When the sublimation 1/2 Ti2(C3H9NSi)2(C5H4Me)2Cl2(s) → TiC9ClH16NSi(g) (C3H9NSi has SMILES C[Si](C)(C)[N-2]) (4 formula units per primitive cell of the P4̄21c molecular crystal) is calculated with rev-vdW-DF2 (remark: this method missed its lab check on differences between like compounds; this functional's sublimation energies depend on the pseudopotentials), the static sublimation energy (no vibrations) is 271.0 kJ/mol and the sublimation enthalpy at 298 K (estimated as the static energy minus 2RT) is 266.0 kJ/mol.